| formula | space group | system | method | remark | result | expt. |
|---|---|---|---|---|---|---|
| lithium hydrogen selenide (LiHSe) | Cc | - | HSE06 hybrid DFT | - | theoretical energy band gap 3.84 eV | - |
| Zn2GaPN4 | I-4 | +1% (001) biaxial strain | HSE06 hybrid DFT | - | theoretical Eg (direct) 4.354 eV; strain energy 1.671 meV/atom; average in-plane normal stress (+ tensile, − compressive) 2.494 GPa | - |
| YHSe2 | Pmn2_1 | - | rVV10 | - | V/N 24.5 Å^3/atom | - |
| Nb2Ru | P-3m1 | at 4 GPa | r2SCAN meta-GGA | without LO-TO splitting | highest phonon wavenumber at q = 0 (without LO–TO splitting) 254 cm^-1 | - |
| BaCa3Se4 | Cmmm | at the lattice parameters of BaCa3S4 | DFT (PBEsol) | - | theoretical energy band gap 1.42 eV | - |
| TaRuNiCu | I-4m2 | - | MACE-MPA-0 (machine-learned potential) | - | Hill shear modulus 85.49 GPa; Young's modulus (Voigt–Reuss–Hill average) 228.9 GPa; single-crystal elastic constant C11 295.2 GPa; single-crystal elastic constant C12 200.8 GPa; single-crystal elastic constant C13 208.9 GPa; single-crystal elastic constant C33 301.0 GPa | - |
| Ga2Al2PSb3 | Pmm2 | - | r2SCAN meta-GGA | - | harmonic mean of the directional hole effective masses 0.274 m₀ | - |
| Sb6S2Se2Te5 | C2/m | - | HISS | - | theoretical Eg (direct) 0.788 eV | - |
| inverse Heusler Mn2FeAl | - | - | HSE06 hybrid DFT | doubtful | E_form 0.04 eV/atom | - |
| TeSO6 | R-3 | - | DFT-LDA | - | frequency of the lowest Γ-point optical mode (negative values denote imaginary frequencies) 252.5 cm^-1; average high-frequency dielectric constant 5.973; directionally averaged long-wavelength refractive index 2.444; refractive index difference ne − no 0.269 | - |
| MgZnY4Sc2N2 | I4/mmm | - | r2SCAN meta-GGA | doubtful: the cell and its end members may not have kept one structure | E_mix (ref. MgY2ScN and ZnY2ScN, both P4/mmm) 9.474 meV/atom | - |
| BaCaAu2Ag2 | C2/m | - | DFT (PBEsol) | - | N(E) within ~0.4 eV of EF 0.360 states/eV per atom | - |
| Li2IrSb | F-43m | - | SevenNet-0 (machine-learned potential) | - | frequency of the lowest Γ-point optical mode (negative values denote imaginary frequencies) 122.2 cm^-1 | - |
| HgZn4S5 | I-4 | - | SevenNet-0 (machine-learned potential) | - | frequency of the lowest Γ-point optical mode (negative values denote imaginary frequencies) 60.60 cm^-1 | - |
| Sr2AuAs | R3m | - | DFT (PBEsol) | without LO-TO splitting | highest phonon wavenumber at q = 0 (without LO–TO splitting) 156 cm^-1 | - |
| CaMgTi4O8 | Amm2 | - | MACE-MPA-0 (machine-learned potential) | - | Hill shear modulus 69.93 GPa; Young's modulus (Voigt–Reuss–Hill average) 186.6 GPa; maximum zone-centre vibrational frequency of the computational cell 545.5 cm^-1; E_mix (ref. CaTi2O4 and MgTi2O4, both Cmcm) 9.856 meV/atom; νH 0.335; longitudinal wave speed cL in a polycrystal 8.080 km s⁻¹ | - |
| Li2BaSrSb2 | P-3m1 | - | SevenNet-l3i5 (machine-learned potential) | - | V/N 30.0 Å^3/atom | - |
| PtSeSO8 | Cm | +1.6% biaxial strain in the (010) plane | DFT-LDA | - | theoretical energy band gap 1.73 eV | - |
| Sn4SSeTe2 | R3m | +3.6% biaxial strain in the (11-20) plane | r2SCAN meta-GGA | - | unit-cell edge length a 4.430 Å; unit-cell edge length c 45.11 Å; density ρ 5.626 g/cm³; perpendicular strain ε⊥ along the (11-20) normal -2.009 % | - |
| GaAlNP | P3m1 | under uniaxial strain of +4.5% in the [0001] direction, other dimensions fixed | HSE06 hybrid DFT | - | theoretical energy band gap 0.00 eV | - |
| Cd3ZnTe3S | Pmm2 | +2% axial strain in the [001] direction | r2SCAN meta-GGA | - | strain energy 1.071 meV/atom; axial stress under uniaxial loading (tensile positive) 0.575 GPa | - |
| In2S2Se | Imm2 | - | DFT (PBEsol) | - | E_form -0.51 eV/atom | - |
| HfTi2S5Se | P3m1 | - | r²SCAN+D3(BJ) | - | E_form -1.63 eV/atom | - |
| Ba4BiAsO8 | Cmmm | at the lattice parameters of Ba4BiSbO8 | r2SCAN meta-GGA | - | average nearest-neighbor distance 2.214 Å; mean distance d_avg of the 6 nearest atoms from the As site 1.898 Å | - |
| bismuthinite (bismuth sulfide) | Pnma | - | DFT-LDA | - | theoretical Eg (direct) 1.288 eV | Bi2S3 (Pnma): smallest direct gap 1.7 eV (electrodeposited film) |
| monoclinic copper germanium sulfide | - | +1.5% (010) biaxial strain, out-of-plane dimension fixed | DFT (PBEsol) | - | frequency of the lowest Γ-point optical mode (negative values denote imaginary frequencies) 68.30 cm^-1 | - |
| Y2InGaN4 | Amm2 | - | HSE12s+SOC | - | frequency of the lowest Γ-point optical mode (negative values denote imaginary frequencies) 73.38 cm^-1 | - |
| wurtzite magnesium telluride | - | under 1 GPa | mBEEF | - | theoretical Eg (direct) 3.575 eV | MgTe (β, wurtzite, P63mc) at ambient pressure: band gap 3.49 eV (direct) |
| Ti2AlC | R-3m | - | r2SCAN meta-GGA | - | theoretical energy band gap 0.00 eV | Ti2AlC (MAX phase): band gap 0 eV (metallic, no gap) |
| CaAu2GaGe | I4mm | - | r2SCAN meta-GGA | - | N(E) within ~0.2 eV of EF 0.371 states/eV per atom; orientationally averaged unscreened plasma frequency 5.734 eV; ħω_p,ab 5.447 eV; unscreened plasma frequency along c 6.267 eV; product of resistivity and electron mean free path, averaged over directions 13.39 10⁻¹⁶ Ω m²; bulk resistivity × MFP, basal plane 13.85 10⁻¹⁶ Ω m² | - |
| MgTiRuIr | F-43m | - | DFT-LDA | - | single-crystal elastic constant C44 96.46 GPa; νH 0.311; longitudinal wave speed cL in a polycrystal 5.604 km s⁻¹; aggregate shear-wave velocity VS 2.936 km s⁻¹; θD^el 405.3 K | - |
| MgLaCo2P2 | P-3m1 | - | DFT (PBEsol) | - | bulk modulus 129 GPa | - |